DFT results

According to r2SCAN+rVV10, a freestanding (011)-oriented monoclinic HfO2 (P21/c) thin film with a thickness of 16 cation layers (without adsorbed species) (remark: not checked against measurements) has a mean bond length in cation layer 1 (counted from the surface, mean of both faces) of 2.062 Å, a mean bond length in cation layer 2 (counted from the surface, mean of both faces) of 2.120 Å, a mean bond length in cation layer 3 (counted from the surface, mean of both faces) of 2.123 Å, a mean bond length in cation layer 4 (counted from the surface, mean of both faces) of 2.127 Å, a mean bond length in cation layer 5 (counted from the surface, mean of both faces) of 2.125 Å and a mean bond length in cation layer 6 (counted from the surface, mean of both faces) of 2.125 Å.